- Si(100)-(2×1), with one Cl on each dimer atom, BCl3 adsorbed, 1.18 nm² cell: r2SCAN+rVV10 shortest distance from the molecule's B to the surface's Cl 3.33 Å